DFT results

crystal, symmetry, system, functional, remark, EA [eV], observed
Cd5S4Se, Imm2, "(100) surface, 8.3 Å film", PBE, -, 4.27, -
r-boron nitride, R3m, "sheet, 2 monolayers", HSE06, doubtful, 0.97, "BN (cubic, F-43m): electron affinity = -0.3 eV"